Simulation summary

HSE run on C22H28N6O8Zn (space group P-1) finished: calculated min. direct gap = 3.69 eV, calculated electronic band gap Eg with SOC included = 3.69 eV
HSE run on PdRb2F6 (space group No. 186) finished: calculated bandgap energy = 4.67 eV
r²SCAN run on ZnVTi2N (space group No. 123) finished: reflectivity for light of wavelength 450 nm = 53 %, reflectivity for light of wavelength 550 nm = 58 %, reflectivity for light of wavelength 633 nm = 54 %, reflectivity for light of wavelength 650 nm = 55 %
r2SCAN+rVV10 run on CeCaRb2S4 (space group No. 10) finished: average Bader charge of Rb = 0.80 e, average Bader charge of Ca = 1.52 e, average Bader charge of Ce = 1.98 e, average Bader charge of S = -1.27 e